## FeCo3N in Pm-3m, +2.4% uniaxial strain along [110]
PET-OMat-S (machine-learned potential) results
strain energy per atom: 3.253 meV/atom
uniaxial normal stress (compression negative): 4.240 GPa

## LaScAl2O6 in Imm2, +1.6% biaxial strain in the (001) plane
MACE-MPA-0 (machine-learned potential) results
strain energy per atom: 5.831 meV/atom
average in-plane stress (tensile positive): 5.391 GPa

## cubic SrTiO3 in Pm-3m, +2.4% biaxial strain in the (111) plane, other dimensions held
SevenNet-l3i5 (machine-learned potential) results
strain energy per atom: 16.68 meV/atom
average in-plane stress (tensile positive): 8.678 GPa

## tetragonal GeS2 in I-42d, -1.5% strain applied along the [001] axis
r²SCAN results
strain energy per atom: 0.303 meV/atom
uniaxial normal stress (compression negative): -0.264 GPa

## monoclinic MoPt2Se5Te in Cm, +1.5% uniaxial deformation along [010], cell otherwise fixed
rev-vdW-DF2 results
strain energy per atom: 1.720 meV/atom
uniaxial normal stress (compression negative): 1.680 GPa

## Ta2Co in I4/mcm, +1% biaxial strain in the (110) plane
PET-MAD-S 1.6 (machine-learned potential) results
strain energy per atom: 2.934 meV/atom
average in-plane stress (tensile positive): 2.959 GPa

## tetragonal Fe4Pd3Ni in I4/mmm, +1.6% biaxial (001) strain at constant perpendicular cell length
EAM (force field) results
strain energy per atom: 6.757 meV/atom
average in-plane stress (tensile positive): 5.062 GPa

## rhombohedral HgGa4As4Se in R3m, +3.6% uniaxial deformation along [1-100], cell otherwise fixed
r²SCAN results
strain energy per atom: 10.86 meV/atom
uniaxial normal stress (compression negative): 4.023 GPa

## Rh8Ge in I4/mmm, +3% biaxial strain in the (110) plane
CHGNet 0.3.0 (machine-learned potential) results
strain energy per atom: 7.795 meV/atom
average in-plane stress (tensile positive): 2.112 GPa

## rhombohedral CuInSn2O6 in R3, +2% strain applied along the [11-20] axis
PBEsol results
strain energy per atom: 2.759 meV/atom
uniaxial normal stress (compression negative): 3.695 GPa

## monoclinic Fe3PtNi4 in C2/m, biaxially strained by -4.5% in the (010) plane
EAM (force field) results
strain energy per atom: 27.83 meV/atom
average in-plane stress (tensile positive): -9.995 GPa

## orthorhombic NaB6C in Amm2, +3% biaxial (001) strain at constant perpendicular cell length
r²SCAN results
strain energy per atom: 20.42 meV/atom
average in-plane stress (tensile positive): 12.87 GPa

## rhombohedral HgZn3S3Te in R3m, biaxially strained by +0.8% in the (0001) plane
N12 results
strain energy per atom: 0.719 meV/atom
average in-plane stress (tensile positive): 0.851 GPa

## monoclinic In2Ga3P4As in Cm, +1% strain applied along the [100] axis
GFN1-xTB (tight binding) results
strain energy per atom: 0.759 meV/atom
uniaxial normal stress (compression negative): 1.026 GPa

## trigonal Sr3Ga3Ge2TaO14 in P321, biaxially strained by +3% in the (0001) plane
r²SCAN results
strain energy per atom: 11.77 meV/atom
average in-plane stress (tensile positive): 4.442 GPa

## NiAgCu6 in Pmm2, +2% biaxial strain in the (010) plane
EAM (force field) results
strain energy per atom: 6.066 meV/atom
average in-plane stress (tensile positive): 3.528 GPa

## monoclinic AgIn8Bi2 in C2/m, biaxially strained by -1.2% in the (100) plane
PBEsol results
remark: doubtful
strain energy per atom: 0.859 meV/atom

## trigonal HfZr2Se6 in P-31c, biaxially strained by -1% in the (0001) plane
PET-MAD-S 1.6+D3(BJ) (machine-learned potential) results
strain energy per atom: 2.206 meV/atom
average in-plane stress (tensile positive): -1.390 GPa

## Mn2C in Pnnm, +1.6% uniaxial strain along [010], other dimensions held
PBEsol results
strain energy per atom: 1.777 meV/atom
uniaxial normal stress (compression negative): 4.233 GPa

## tetragonal Sb3S3O2 in I4/mmm, biaxially strained by -3% in the (001) plane
rev-vdW-DF2 results
strain energy per atom: 23.92 meV/atom
average in-plane stress (tensile positive): -6.738 GPa

## C40 CrSi2, +2% strain applied along the [11-20] axis
SCAN+rVV10 results
strain energy per atom: 5.283 meV/atom
uniaxial normal stress (compression negative): 7.474 GPa

## ramsdellite-type TiO2, biaxially strained by -1% in the (100) plane
SevenNet-0 (machine-learned potential) results
strain energy per atom: 1.449 meV/atom
average in-plane stress (tensile positive): -1.941 GPa

## wolframite-type MgWO4 in P2/c, -1.5% uniaxial strain along [010]
r²SCAN results
strain energy per atom: 1.538 meV/atom
uniaxial normal stress (compression negative): -2.789 GPa

## hexagonal WC in P-6m2, +3% uniaxial deformation along [11-20], cell otherwise fixed
PET-OMat-S (machine-learned potential) results
strain energy per atom: 18.99 meV/atom
uniaxial normal stress (compression negative): 18.66 GPa

## monoclinic YbIn2O4 in C2/m, sheared by +1.5% between the [0001] and [1-100] axes
PET-OMat-S (machine-learned potential) results
strain energy per atom: 0.421 meV/atom
shearing stress (τ): 0.575 GPa

## trigonal Ga4AlBAs6 in P3m1, biaxially strained by +1% in the (11-20) plane
r²SCAN results
strain energy per atom: 2.280 meV/atom
average in-plane stress (tensile positive): 1.677 GPa

## orthorhombic Si2N2O in Cmc2_1, sheared by +1.2% between the [100] and [001] axes
TM results
strain energy per atom: 0.316 meV/atom
shearing stress (τ): 0.694 GPa

## orthorhombic TiAl3Cu12 in Fmm2, -1% strain applied along the [100] axis
PET-OMAD-S (machine-learned potential) results
strain energy per atom: 0.806 meV/atom
uniaxial normal stress (compression negative): -2.149 GPa

## monoclinic ordered Sn0.5Si0.5O2 in Cc, sheared by +3% between the [001] and [010] axes
PET-MAD-S 1.6 (machine-learned potential) results
strain energy per atom: 1.112 meV/atom
shearing stress (τ): 0.601 GPa

## hexagonal AlB2 in P6/mmm, +1% strain applied along the [1-100] axis
PET-OMat-S (machine-learned potential) results
strain energy per atom: 1.368 meV/atom
uniaxial normal stress (compression negative): 5.089 GPa

## tetragonal ordered Hf0.2Zr0.8N in I4/mmm, biaxially strained by +2.25% in the (110) plane
PET-OMat-S (machine-learned potential) results
strain energy per atom: 19.17 meV/atom
average in-plane stress (tensile positive): 10.75 GPa

## rhombohedral MgZn4SSe4 in R3m, +1.5% biaxial (10-10) strain at constant perpendicular cell length
MACE-MPA-0 (machine-learned potential) results
strain energy per atom: 4.238 meV/atom
average in-plane stress (tensile positive): 1.843 GPa